Calculations on TiV2MoO6 (titanium vanadium molybdenum oxide) in R3 with PET-OMat-S (machine-learned potential) (remark: without LO-TO splitting) yield a top zone-centre optical mode of 625 cm-1.

With DFT-PBEsol, we obtain for NbNiPt intermetallic in C2/c (ε_biax = +4.5% in the (001) plane, all other strains zero) (remark: without LO-TO splitting) a top zone-centre optical mode of 248 cm-1.

Calculations on KHI2 in I4/mcm (ε_biax = +3% in the (001) plane, all other strains zero) with DFT-r2SCAN (remark: without LO-TO splitting) yield a top zone-centre optical mode of 708 cm-1.

Calculations on NdIrSi3 (neodymium iridium silicide) in I4mm (same cell size and shape as NdCoSi3) with DFT-r2SCAN (remark: without LO-TO splitting) yield a top zone-centre optical mode of 457 cm-1.

Calculations on ordered Ga0.5Al0.5As0.5Sb0.5 in Pmm2 (pressure: 4.5 GPa) with DFT-PBEsol (remark: without LO-TO splitting) yield a top zone-centre optical mode of 367 cm-1.

With PET-MAD-S 1.6 (machine-learned potential), we obtain for InGa2BAs4 in R3m (under biaxial strain of -0.8% in the (0001) plane) (remark: without LO-TO splitting) a top zone-centre optical mode of 622 cm-1.

With DFT-HSE06, we obtain for SrMgAu2Sn intermetallic in I-4m2 (remark: without LO-TO splitting) a top zone-centre optical mode of 216 cm-1.

With DFT-HSE06, we obtain for Cs2YbCl4 (cesium ytterbium chloride) in I4/mmm (remark: without LO-TO splitting) a top zone-centre optical mode of 228 cm-1.

With SevenNet-0 (machine-learned potential), we obtain for Ca2Rh intermetallic in I4/mmm (remark: doubtful: it relaxed to a cell whose proportions differ from the given one's by over 8%; without LO-TO splitting) a top zone-centre optical mode of 221 cm-1.

With DFT-PBEsol, we obtain for TiCuIn intermetallic in P6_3mc (same cell size and shape as HfCuIn) (remark: without LO-TO splitting) a top zone-centre optical mode of 212 cm-1.

Calculations on ordered Zr2Ge0.5Si0.5 in I422 (under biaxial strain of -1.5% in the (100) plane) with DFT-r2SCAN (remark: without LO-TO splitting) yield a top zone-centre optical mode of 332 cm-1.

Calculations on CaRuO4 (calcium ruthenium oxide) in I4_1/a (under biaxial strain of +0.5% in the (001) plane) with MACE-MPA-0 (machine-learned potential) (remark: without LO-TO splitting) yield a top zone-centre optical mode of 761 cm-1.

Calculations on ordered CdS0.25Se0.5Te0.25 in P-4m2 (pressure: 6 GPa) with DFT-PBEsol (remark: without LO-TO splitting) yield a top zone-centre optical mode of 302 cm-1.

Calculations on GeZr3C3Sn in Amm2 with DFT-HSE06 (remark: without LO-TO splitting) yield a top zone-centre optical mode of 586 cm-1.

With HSE12s, we obtain for Y2MgAl intermetallic in P4/mmm (remark: without LO-TO splitting) a top zone-centre optical mode of 237 cm-1.

With DFT-r2SCAN, we obtain for Sn2Ge5Si in R3m (remark: without LO-TO splitting) a top zone-centre optical mode of 348 cm-1.